Simulation summary

| Crystal | Space group | System | Theory | Remark | Surface energy γ [J m⁻²] |
|---|---|---|---|---|---|
| Pb3Sn2SeTe4 | I4/mmm | (100) surface, 8.9 Å film | r²SCAN | - | 0.23 |
| (001)-oriented TlCl surface | Fm3̄m, cubic | thickness t = 12.7 Å | LDA | doubtful: it includes the strain energy of another functional's geometry | 0.13 |